InMoO3 [P-1, No. 2]; r2SCAN+U; atomic volume 13.4 Å^3/atom